DFT results

compound, system, theory, remark, result
"fluorinated rutile-type SnO2(110) bearing 4.7 terminal and 4.7 bridging F per nm², following O-to-F exchange of 2.3 O/nm² (2 F per O)", simulation cell with a 1.29 nm² cross-section parallel to the surface, r²SCAN+rVV10, "a rebuilt layer, which a real surface needn't reach; from a provisional projection; sensitive to the slab's thickness", mean ICOHP of the intact back bonds to F before the modification (lifted surface Sn bonded to 3 F of the added atoms) -3.74 eV; mean ICOHP of the intact back bonds to F after the modification (lifted surface Sn bonded to 3 F of the added atoms) -2.78 eV
"fluorinated MgO(111), with 13.1 bridging F per nm², after replacing 1.1 O per nm² by 2 F each", 0.92 nm² cell, r²SCAN+rVV10, "a rebuilt layer, which a real surface needn't reach; from a provisional projection", mean ICOHP of the intact back bonds to F before the modification (lifted surface Mg bonded to 1 F of the added atoms) -1.32 eV; mean ICOHP of the intact back bonds to F after the modification (lifted surface Mg bonded to 1 F of the added atoms) -1.22 eV